Simulation summary

When the (010) surface of Cs2Cd2OSe2 (C2/m) (8.7 Å film) is calculated with r2SCAN+D4, the electron affinity is 2.44 eV.

We ran PET-MAD-S 1.6 (machine-learned potential) on Zn substituting for Al in ScRhGaAl4 (P4/mmm) (1 in 16) and found that its substitution energy is 0.24 eV.

We ran DFT-PBEsol on a neutral Ga vacancy defect (8-fold site) in Ca2Pt4AgGa3 (P-4m2) (30 atoms per supercell, pure elements as reference) and found that its defect formation enthalpy ΔHf is 1.78 eV.

We ran DFT-PBEsol on the (100) surface of Sr4CaS5 (I4/mmm) (6.3 Å film) and found that its IP is 3.78 eV.

We ran DFT-PBEsol on the (110) surface of CsUAuTe3 (Cmcm) (12.5 Å thick film) and found that its γ_surf is 0.41 J/m^2.

We ran GAM on a neutral K vacancy in CsKSb3 (Fmmm) (30-atom cell) and found that its theoretical gap between the highest occupied and lowest unoccupied levels is 0.000 eV.

When Ru2AgCu3 (Pm) is calculated with HSEsol, the electronic DOS in a window of about ±0.4 eV centered on the Fermi energy is 0.617 states/eV per atom.

When the (11-20) surface of ZrCuSn (P-6m2) (8.8 Å film) is calculated with PET-MAD-S 1.6 (machine-learned potential), the γ_surf is 1.59 J/m^2.